| Crystal | Case | Functional | Remark | Result |
|---|---|---|---|---|
| Hf on Al's site near the interface of amorphous HfO2 on amorphous Al2O3 | 1.1 Å into the amorphous Al2O3 from interface 1, at a site bonded to 5 O | TASK | one site in one model; a metastable level in HSE06; not converged with the cell's size; the same calculation in HSE06 missed its lab check | thermodynamic charge-state transition energy (0/-1) measured from the valence band top of amorphous HfO$_{2}$ 3.92 eV |
| V_O+NH near the interface of amorphous HfO$_{2}$ on amorphous SiO$_{2}$ | in the amorphous SiO$_{2}$, 5.5 Å away from interface 1 | TASK | one site in one model; one charge is only metastable; the same calculation in HSE06 missed its lab check | thermodynamic charge-state transition energy (+2/+1) measured from the valence band top of amorphous HfO$_{2}$ -0.99 eV; thermodynamic charge-state transition energy (+1/0) measured from the valence band top of amorphous HfO$_{2}$ -0.17 eV |